At the r2SCAN+rVV10 level, an S atom (in SH; bonded to H, and to 2 In of the surface) of reacted H2S (split into SH (on In) and H (on O)) on In₂O₃(111) (bixbyite, clean surface) (coverage 0.56 per nm²) (remark: other products may be lower) shows an internuclear distance of the sulfur-hydrogen bond of 1.34 Å, a shortest adsorbate–surface S–In distance of 2.68 Å, a length of the longest bond from sulfur to surface indium of 2.72 Å and a height above the topmost non-hydrogen atom of the adsorbate-free surface of 1.0 Å.